| crystal | system | method | remark | result |
|---|---|---|---|---|
| interstitial H near the Si(110)/SiO2 interface | 0.0 Å deep in the Si from interface 2, bonds to 1 O at charge +1 vs. 1 Si at charge -1 | r2SCAN | one site in one model; its depth differs with its charge; the same calculation in HSE06 missed its lab check | +1/-1 CTL with respect to the VBM of Si 0.52 eV |
| Si vacancy defect near the (001) Si/Si3N4 interface | 3.8 Å deep in Si, measured from interface 1 | HISS | one site in one model; a metastable level in HSE06; the defect moves or rebonds away from this site; includes a wider rearrangement of the stack; the same calculation in HSE06 missed its lab check | +1/0 CTL with respect to the VBM of Si 0.22 eV |
| Si4O5N2 on Si(001) | Si dangling bond (backed by three Si, a model of the Pb1 centre) with N in place of the Si near the interface, 1.1 Å into the Si from interface 2 | HSE06 | one site in one model; one charge is only metastable; this method missed its lab check | +1/0 CTL with respect to the VBM of Si -1.41 eV |
| dangling bond on a Si atom back-bonded to two Si atoms and one O atom near the HfO2/SiO2/Si(001) interface (model 2) | depth 0.6 Å in the Si, lower (001) face against SiO2, interface 4 | r2SCAN | one site in one model; one charge is only metastable; the same calculation in HSE06 failed its lab check | +1/0 CTL with respect to the VBM of Si -0.08 eV; 0/-1 CTL with respect to the VBM of Si 0.87 eV |
| an O vacancy near the interface of HfO2 on Si(001) | 1.0 Å into the amorphous HfO2 from interface 2, the lower (001) face of Si against HfO2, at a site bonded to 1 Hf + 1 Si | HSE06 | one site in one model; one charge is only metastable; a lower structure may be missing; this method missed its lab check | +2/+1 CTL with respect to the VBM of Si -0.02 eV; separation of the Si conduction-band bottom from the +2/+1 charge-state transition level, E_CBM − ε 1.15 eV; E_t − E_v (+2/+1), a-HfO2 2.81 eV; E_C − E_t (+2/+1, a-HfO2) 2.74 eV |
| H_i near the interfaces of Hf0.5Zr0.5O2 with a SiO2 interlayer on Si(001) | 0.3 Å into the amorphous SiO2 from interface 4, the lower (001) face of Si against SiO2, bonded to 1 O at charge +1, bonded to 1 Si at charge -1 | HSE06 | one site in one model; one charge is only metastable; its depth differs with its charge; this method missed its lab check | 0/-1 CTL with respect to the VBM of Si -0.27 eV; separation of the Si conduction-band bottom from the 0/-1 charge-state transition level, E_CBM − ε 1.40 eV; E_t − E_v (0/-1), a-Hf0.5Zr0.5O2 3.02 eV; E_C − E_t (0/-1, a-Hf0.5Zr0.5O2) 2.29 eV; E_t − E_v (0/-1), a-SiO2 3.51 eV; E_C − E_t (0/-1, a-SiO2) 3.96 eV |